## low-density a-InGaZnO4 model with ρ = 5.24 g·cm⁻³, Ga atom (bonded to 4 O; 2.80 Å from the defect) at an O vacancy holding one H (charge -1; as H on metal; the missing O was bonded to 2 Ga and 2 Zn; nearest metals Ga at 1.8 Å, Zn at 2.5 Å, Ga at 2.9 Å, In at 3.3 Å and Zn at 3.5 Å)
DFT (r2SCAN) results
remark: not checked against measurements; a learned potential made the glass; it may ionize in a larger cell; metals trap two of the electrons, and in HSE06 such forms are almost never as stable as charge +1; includes a lasting rearrangement of the glass; without the cell's charged background, about 0.2 eV higher per unit of positive charge; with the core hole its sign may differ
Ga 1s XPS binding energy shift (initial-state approximation) referenced to the mean of all Ga sites in the defect-free film: 0.17 eV
initial-state gallium 1s core-electron binding energy minus that of the same atom without the defect: 0.17 eV